Computed values

AsHg2I(11-20) slab (R3m, #160), 6.7 Å thin film by PET-OMAD-S (machine-learned potential) → surface energy γ 0.1 J/m^2
InBiSc2Te6 (Pm) by HSE06 hybrid DFT → calculated band gap 0.3 eV